{"compound": "osbornite (titanium(III) nitride)", "system": "+2.4% shear deformation between [001] and [110]", "method": "DFT-PBEsol", "resistivity at 300 K [μΩ cm]": 14.1, "expt.": "unstrained TiN (fcc, Fm-3m): resistivity 21.7 μΩ cm (293 K)"}
{"compound": "Pt2Sc2MgLi", "space_group": "P-1", "method": "rev-vdW-DF2", "density of states within about 0.4 eV of the Fermi level [states/eV per atom]": 0.615}
{"compound": "AgAuN4Te2", "space_group": "P-1", "system": "+0.75% uniaxial strain along [010]", "method": "HISS", "calculated smallest direct gap [eV]": 1.238}
{"compound": "AuCNS", "space_group": "R3m", "method": "PET-OMAD-S (machine-learned potential)", "volume [Å³/atom]": 20.7}
{"compound": "TaLaMg2O6", "space_group": "C2/m", "method": "DFT-PBEsol", "remark": "doubtful", "hole mass (harmonic mean over directions) [m_e]": 1.679}
{"compound": "CuNiIrBa", "space_group": "R3m", "system": "(0001) plane strained biaxially by +0.8%", "method": "hybrid DFT (HSE06)", "lowest optical phonon at the zone centre (negative if imaginary) [cm⁻¹]": 44.07}
{"compound": "GaLiSSe", "space_group": "I212121", "system": "(010)-plane biaxial strain: -3%, cell clamped out of plane", "method": "r²SCANh", "calculated smallest direct gap [eV]": 3.963, "energy relative to the unstrained cell [meV/atom]": 13.13, "mean in-plane stress, positive in tension [GPa]": -3.480}
{"compound": "NiPtMo2", "space_group": "Pmmm", "method": "DFT (LDA)", "density of states within about 0.2 eV of the Fermi level [states/eV per atom]": 0.846, "mean Fermi velocity [10⁵ m/s]": 3.619}